Simulation summary

Calculations on the aqueous conversion of [Ru(SO4)2(H2O)4]⁻ (octahedral, doublet, ligand bound by 2 sulfuryl O) to [Ru(SO4)2(H2O)3]⁻ (octahedral, doublet, ligand bound by 3 sulfuryl O) (balanced by liquid water; ligand, in any protonation state: sulfate) with r2SCAN-D4/SMD//B3LYP-D4 with no outer waters (remark: not checked against measurements) yield a standard Gibbs energy change at 25 °C of 20.3 kJ/mol.
With LC-ωPBE-D3(BJ)/SMD//B3LYP-D4 with no outer waters, we obtain for the aqueous conversion of [Cu(H2P2O7)(H2O)5] (octahedral, doublet, ligand bound by 1 phosphoryl O, protonated at phosphoryl O ×2) to [Cu(H2P2O7)(H2O)3] (square pyramidal, doublet, ligand bound by 2 phosphoryl O, protonated at phosphoryl O ×2) (balanced by liquid water; ligand, in any protonation state: pyrophosphate) (remark: not checked against measurements) a standard Gibbs energy change at 25 °C of -21.3 kJ/mol.
Calculations on the aqueous conversion of [Y(C2H3O2)(H2O)6]²⁺ (dodecahedral, singlet, ligand bound by 2 carboxyl O) to [Y(C2H3O2)(H2O)7]²⁺ (dodecahedral, singlet, ligand bound by 1 carboxyl O) (balanced by liquid water; ligand, in any protonation state: acetate) with ωB97M-V/SMD//B3LYP-D4 with 12 explicit outer waters and a learned potential's vibrations (remark: not checked against measurements; unsure by about 10 kJ/mol) yield a standard Gibbs energy change at 25 °C of 10.0 kJ/mol.
Calculations on the aqueous conversion of [Zn(SO4)(OH)(H2O)4]⁻ (octahedral, singlet, ligand bound by 1 sulfuryl O) to [Zn(SO4)(OH)(H2O)2]⁻ (tetrahedral, singlet, ligand bound by 1 sulfuryl O) (balanced by liquid water; ligand, in any protonation state: sulfate) with r2SCAN-D4/SMD//B3LYP-D4 with no outer waters (remark: not checked against measurements) yield a standard Gibbs energy change at 25 °C of -11.6 kJ/mol.
With PBE0-D3(BJ)/SMD//B3LYP-D4 with no outer waters, we obtain for the aqueous conversion of [Y(HO2)(OH)(H2O)5]⁺ (distorted dodecahedral, singlet, ligand bound by 1 O and 1 OH, protonated at coordinated O) to [Y(HO2)(OH)(H2O)4]⁺ (pentagonal bipyramidal, singlet, ligand bound by 1 O and 1 OH, protonated at coordinated O) (balanced by liquid water; ligand, in any protonation state: peroxide) (remark: not checked against measurements) a standard Gibbs energy change at 25 °C of -7.9 kJ/mol.
With PBE0-D3(BJ)/SMD//B3LYP-D4 with no outer waters, we obtain for the aqueous conversion of [Co(NH3)4(H2O)2]²⁺ (octahedral, quartet) to [Co(NH3)4(H2O)2]²⁺ (octahedral, doublet) (remark: not checked against measurements) a standard Gibbs energy change at 25 °C of 39.1 kJ/mol.
With ωB97M-V/SMD//B3LYP-D4 with 12 explicit outer waters and a learned potential's vibrations, we obtain for the aqueous conversion of [Hf(C2H3O2)(OH)5]²⁻ (pentagonal bipyramidal, singlet, ligand bound by 2 carboxyl O) to [Hf(C2H3O2)(OH)5]²⁻ (octahedral, singlet, ligand bound by 1 carboxyl O) (ligand, in any protonation state: acetate) (remark: not checked against measurements; unsure by about 10 kJ/mol) a standard Gibbs energy change at 25 °C of 34.0 kJ/mol.
With r2SCAN-D4/SMD//B3LYP-D4 with no outer waters, we obtain for the aqueous conversion of [Zr(C2H2O3)(OH)2(H2O)3] (distorted pentagonal bipyramidal, singlet, ligand bound by 1 alcohol O and 1 carboxyl O) to [Zr(C2H2O3)(OH)2(H2O)2] (octahedral, singlet, ligand bound by 1 alcohol O and 1 carboxyl O) (balanced by liquid water; ligand, in any protonation state: glycolate) (remark: not checked against measurements) a standard Gibbs energy change at 25 °C of -9.7 kJ/mol.
With ωB97M-V/SMD//B3LYP-D4 with 12 explicit outer waters and a learned potential's vibrations, we obtain for the aqueous conversion of [Mn(OH)4(H2O)2]⁻ (octahedral, quintet) to [Mn(OH)4(H2O)]⁻ (square pyramidal, quintet) (balanced with H2O(l)) (remark: not checked against measurements; unsure by about 10 kJ/mol) a standard Gibbs energy change at 25 °C of 5.0 kJ/mol.
Calculations on the aqueous conversion of [Bi(NH3)(H2O)7]³⁺ (dodecahedral, singlet) to [Bi(NH3)(H2O)5]³⁺ (pentagonal pyramidal, singlet) (balanced by liquid water) with r2SCAN-D4/SMD//B3LYP-D4 with no outer waters (remark: not checked against measurements) yield a standard Gibbs energy change at 25 °C of 19.2 kJ/mol.
With LC-ωPBE-D3(BJ)/SMD//B3LYP-D4 with no outer waters, we obtain for the aqueous conversion of [Ce(C6H5O7)(H2O)6] (capped square antiprismatic, doublet, ligand bound by 1 alcohol OH and 2 carboxyl O, protonated at coordinated alcohol O) to [Ce(C6H5O7)(H2O)5] (dodecahedral, doublet, ligand bound by 3 carboxyl O, protonated at alcohol O) (balanced by liquid water; ligand, in any protonation state: citrate) (remark: not checked against measurements) a standard Gibbs energy change at 25 °C of -2.5 kJ/mol.
With LC-ωPBE-D3(BJ)/SMD//B3LYP-D4 with no outer waters, we obtain for the aqueous conversion of [Hf(HO2)2(O2)(OH)2]²⁻ (distorted pentagonal bipyramidal, singlet, ligand bound by 4 O and 1 OH, protonated at O and coordinated O) to [Hf(HO2)3(OH)3]²⁻ (pentagonal bipyramidal, singlet, ligand bound by 3 O and 1 OH, protonated at O ×2 and coordinated O) (balanced by liquid water; ligand, in any protonation state: peroxide) (remark: not checked against measurements) a standard Gibbs energy change at 25 °C of 15.2 kJ/mol.
Calculations on the aqueous conversion of [Fe(NO3)(OH)(H2O)4]⁺ (octahedral, sextet, ligand bound by 1 O) to [Fe(NO3)(OH)(H2O)3]⁺ (octahedral, sextet, ligand bound by 2 O) (balanced by liquid water; ligand, in any protonation state: nitrate) with PBE0-D3(BJ)/SMD//B3LYP-D4 with no outer waters (remark: not checked against measurements; a structure keeps a stray imaginary mode) yield a standard Gibbs energy change at 25 °C of -1.1 kJ/mol.
Calculations on the aqueous conversion of [Y(NH2OH)(H2O)7]³⁺ (square antiprismatic, singlet, ligand bound by 1 O on N, protonated at amine N) to [Y(NH2OH)(H2O)6]³⁺ (capped octahedral, singlet, ligand bound by 1 O on N, protonated at amine N) (balanced by liquid water; ligand, in any protonation state: hydroxylamine) with ωB97M-V/SMD//B3LYP-D4 with no outer waters (remark: not checked against measurements) yield a standard Gibbs energy change at 25 °C of 7.1 kJ/mol.
With r2SCAN-D4/SMD//B3LYP-D4 with no outer waters, we obtain for the aqueous conversion of [Fe(C2H8N2)2(H2O)2]³⁺ (octahedral, doublet, ligand bound by 4 amine N) to [Fe(C2H8N2)(C2H9N2)(OH)(H2O)2]³⁺ (octahedral, sextet, ligand bound by 3 amine N, protonated at amine N) (balanced by liquid water; ligand, in any protonation state: ethylenediamine) (remark: not checked against measurements) a standard Gibbs energy change at 25 °C of -8.5 kJ/mol.
Calculations on the aqueous conversion of [Zn(C4H4O6)(OH)(H2O)3]⁻ (distorted trigonal bipyramidal, singlet, ligand bound by 1 carboxyl O, protonated at alcohol O ×2) to [Zn(C4H4O6)(OH)(H2O)]⁻ (trigonal bipyramidal, singlet, ligand bound by 1 alcohol OH and 2 carboxyl O, protonated at alcohol O and coordinated alcohol O) (balanced by liquid water; ligand, in any protonation state: L-tartrate) with r2SCAN-D4/SMD//B3LYP-D4 with no outer waters (remark: not checked against measurements) yield a standard Gibbs energy change at 25 °C of -13.3 kJ/mol.